{"formula": "CoCp(CO)2 adsorbed on bare α-quartz SiO2(0001), closed by siloxane bridges", "case": "not dissociated, surface concentration 0.70E14 cm-2", "xc": "rev-vdW-DF2//r2SCAN+rVV10", "remark": "not checked against measurements", "adsorption energy (negative if bound) [eV]": -0.44}